Computed values

Compound & Case & Functional & Remark & Result \\
\hline
Cu (111), bare & reaction Hf(OiPr)4 → C12H27HfO4* + H* (by C-H scission; Hf(OiPr)4 = tetraisopropoxohafnium) at a full inhibitor layer of butanethiol (bound by BuSH → C4H9S* + ½ H2; 6.1 per nm²), less one molecule per cell,, 1.48 nm² cell, gas at 10 Pa & transition-state theory on optB88-vdW//r²SCAN+rVV10 & not checked against measurements; a surface atom is drawn up, over an unknown barrier; an unconfirmed saddle; assumes that the H is carried off; with estimated vibrations & log10 of the net rate per site in s⁻¹ at 150 °C, ignoring competing reactions -9.1; log10 of the net rate per site in s⁻¹ at 250 °C, ignoring competing reactions -8.1; log10 of the net rate per site in s⁻¹ at 350 °C, ignoring competing reactions -7.3 \\
bare TiN(100) surface & reaction Si2Cl6 → SiCl3* + SiCl3* at a full inhibitor layer of aniline (bound by aniline → C6H6N* + ½ H2; 4.5 per nm²), 1.78 nm² cell & r²SCAN+rVV10 & not checked against measurements; a product has no bond to the surface, and might desorb; other bonds change too; the inhibitors move aside, over an unknown barrier & reaction energy from the separated reactants to the adsorbed products 2.40 eV \\
W (110), bare & tetrakis(dimethylamido)hafnium adsorbed on a full inhibitor layer of benzenethiol (bound by PhSH → C6H5S* + ½ H2; 2.0 per nm²), less one molecule per cell,, 1.48 nm² cell & optB88-vdW//r²SCAN+rVV10 & not checked against measurements & molecular ΔE_ads (negative for binding) -1.95 eV \\
a-HfO₂ slab with 6.7 surface OH per nm² & reaction Hf(NEtMe)4 → Hf(NEtMe)3* + NEtMe* (Hf(NEtMe)4 = tetrakis(ethylmethylamido)hafnium), 1.19 nm² cell, gas at 10 Pa & transition-state theory on HSE06-D3(BJ)//r²SCAN+rVV10 & r2SCAN+rVV10 missed its lab check on sticking probabilities; crowded by its periodic images; includes a rearrangement of the surface; one patch of a glass that a learned potential made; with estimated vibrations & log10 of the first-order rate constant for reaction of the adsorbed species, in s⁻¹, at 250 °C -0.1 \\
bare Ru(0001) & tricarbonyl(trimethylenemethane)ruthenium adsorbed on a full inhibitor layer of (dimethylamino)dimethyl(3,3,3-trifluoropropyl)silane (bound by SiMe2(C2H4CF3)(NMe2) → SiC7H15NF3* + ½ H2; 1.9 per nm²), less one molecule per cell,, 1.57 nm² cell & transition-state theory on r²SCAN+rVV10 & not checked against measurements; with estimated vibrations & activation energy for molecular desorption from the Arrhenius equation at 250 °C 1.30 eV; log10 of the pre-exponential factor for molecular desorption in s⁻¹ at 250 °C 18.2; base-10 logarithm of the rate constant for desorption of the intact molecule in s⁻¹ at 150 °C 2.7; base-10 logarithm of the rate constant for desorption of the intact molecule in s⁻¹ at 250 °C 5.7; base-10 logarithm of the rate constant for desorption of the intact molecule in s⁻¹ at 350 °C 7.7 \\
a-SiO₂ in the dried state (surface concentration of free OH: 1.4/nm²) with Si sites that are strained and exposed & reaction [C6H5N]H* + Ru(EtCp)2 → [C6H5N]Ru(EtCp)* + EtCpH (Ru(EtCp)2 = bis(ethylcyclopentadienyl)ruthenium) at a full inhibitor layer of aniline (bound by aniline → C6H6N* + H*; 1.4 per nm²), less one molecule per cell,, 1.45 nm² cell, gas at 10 Pa & transition-state theory on rev-vdW-DF2//r²SCAN+rVV10 & not checked against measurements; crowded by its periodic images; one patch of a glass that a learned potential made; the slab has a lower form; with estimated vibrations & log10 of the first-order rate constant for reaction of the adsorbed species, in s⁻¹, at 250 °C -16.0 \\
(2×1)-O/Mo(110) with 1/2 ML of O at 3-fold sites & reaction MoF6 → MoF5* + F*, 1.12 nm² cell, gas at 10 Pa & transition-state theory on optB88-vdW//r²SCAN+rVV10 & r2SCAN+rVV10 missed its lab check on sticking probabilities; from a constrained structure, not a true saddle; includes a rearrangement of the surface; its electronic state is in doubt; with estimated vibrations & activation energy of the reaction from the adsorbed state, from the local Arrhenius slope at 250 °C 0.58 eV; log10 of the first-order rate constant for reaction of the adsorbed species, in s⁻¹, at 250 °C 7.8; base-10 logarithm of the per-site forward rate in s⁻¹ at 250 °C, assuming no reverse reaction 4.2 \\
uncovered cubic TaN(100) in a distorted form & reaction Ru(EtCp)(dmpd) → Ru(EtCp)* + dmpd* (Ru(EtCp)(dmpd) = (2,4-dimethylpentadienyl)(ethylcyclopentadienyl)ruthenium), 1.54 nm² cell & optB88-vdW//r²SCAN+rVV10 & not checked against measurements; its electronic state is in doubt; the ideal slab's distortion is peculiar to this cell & reaction energy from the separated reactants to the adsorbed products -3.51 eV \\
amorphous Si₃N₄, surface groups: 4.3 NH₂/nm² + 4.3 NH/nm² & reaction [C6H5O]* + Hf(NMe2)4 → NMe2* + [C6H5O]Hf(NMe2)3 (Hf(NMe2)4 = tetrakis(dimethylamido)hafnium) at a full inhibitor layer of phenol (bound by phenol → C6H5O* + H*; 1.7 per nm²), 1.16 nm² cell, gas at 10 Pa & transition-state theory on r²SCAN+rVV10 & not checked against measurements; from a constrained structure, not a true saddle; its edge-sharing tetrahedra may be unusually reactive; one patch of a glass that a learned potential made; the slab has a lower form; with estimated vibrations & lg(A/s⁻¹) for the forward reaction of the adsorbed reactant, T = 250 °C 10.5; log10 of the first-order rate constant for reaction of the adsorbed species, in s⁻¹, at 250 °C -7.5 \\